Task: estimate the ωB97M-V//ωB97X-D3(BJ) result for gaseous Ca(OH) (name: hydroxocalcium).
Answer: Ca 4s share of the extra electron's orbital in the relaxed anion 84 %, share of the extra electron's orbital in the relaxed anion that lies outside the free atoms' occupied shells 14 % and root-mean-square radius of the extra electron's orbital in the relaxed anion 3.0 Å

Q: What does ωB97M-V//ωB97X-D3(BJ) give for gaseous CaO (name: calcium monoxide)?
A: The Ca 4s share of the extra electron's orbital in the relaxed anion is 63 %, the share of the extra electron's orbital in the relaxed anion that lies outside the free atoms' occupied shells is 32 % and the root-mean-square radius of the extra electron's orbital in the relaxed anion is 3.2 Å.